With rev-vdW-DF2//r²SCAN+rVV10, we obtain for N2O adsorbed at the a-Al2O3 surface with an F density of 7.2 per nm² (adsorbed without dissociation, 0.90/nm²) (remark: not checked against measurements; one small patch, and a learned potential made the glass; the surface is metastable, as it has a lower form) an adsorption energy (negative if bound) of -0.48 eV.

With ωB97M-V//r²SCAN+rVV10, we obtain for SiMe3(NHSiMe3) adsorbed on hydroxylated monoclinic ZrO2(-111), with 4.5 bridging OH per nm² (adsorbed without dissociation, 0.75/nm²) (remark: not checked against measurements; a bond of the surface opens) an adsorption energy (negative if bound) of -1.25 eV.